DFT results

When an O atom (bonded to 1 In, 1 Ga and 1 Zn; 3.16 Å from the defect) at interstitial H (charge -1; as H on metal; nearest metals Zn at 1.6 Å, Zn at 1.7 Å, Ga at 2.7 Å, Zn at 3.1 Å and In at 3.1 Å) in low-density a-InGaZnO4 (ρ = 5.24 g/cm³) is calculated with LAK on r²SCAN geometries (remark: such values missed their lab check; a learned potential made the glass; usually not the lowest form at this charge), the quadrupole coupling C_Q of ¹⁷O is 3.32 MHz.